Computed values

formula  symmetry  theory  formation energy [eV per atom]
ZnBiCl5  C2/c, monoclinic  r²SCAN+rVV10  -1.25
Cs2NaAsCl6  Fm-3m  r²SCAN+rVV10  -1.78
lithium propionate  P21/c, monoclinic  r²SCAN+rVV10  -0.76
Y4PtSe3  I4/mmm  DFT-r2SCAN  -1.83
ordered Zr2In0.5Al0.5N  P-6m2, hexagonal  DFT-r2SCAN  -1.21
V2KRb2CsO7  C2/m, monoclinic  DFT-r2SCAN  -2.45
BiZnY4  F-43m, cubic  DFT-r2SCAN  -0.45
Pt4Rh3Mn2  C2/m, monoclinic  DFT-r2SCAN  -0.34
Ta2SrS6  C2/m, monoclinic  r²SCAN+rVV10  -1.30
GeNb4Te4  Pbam, orthorhombic  r²SCAN+rVV10  -0.59
SnRb2F8  C2/m, monoclinic  DFT-r2SCAN  -2.44
HgLaRbS3  Cmcm, orthorhombic  r²SCAN+rVV10  -1.53
ZnTbPO  R-3m, rhombohedral  DFT-r2SCAN  -2.11
plutonium diantimonide  Cmce, orthorhombic  r²SCAN+rVV10  -0.72
Ga2ScSi  P4/mmm, tetragonal  DFT-r2SCAN  -0.38
InNi2Sc4Si4  C2/m, monoclinic  DFT-r2SCAN  -0.83
Nb3PuBa4O12  Im-3m, cubic  DFT-r2SCAN  -3.14
Cu4Pd4La3  Immm, orthorhombic  DFT-r2SCAN  -0.48
MnRaO2  P3121, trigonal  r²SCAN+U  -2.37
ZnCrB2O6  R-3, rhombohedral  r²SCAN+U  -2.26
MnSrPF  P4/nmm, tetragonal  DFT-r2SCAN  -2.26
Pr4K5Si4O16F  I-4, tetragonal  DFT-r2SCAN  -3.15
NaGeVSe3  P21/m, monoclinic  r²SCAN+rVV10  -0.85
La6Mg23Bi  Fm-3m  DFT-r2SCAN  -0.21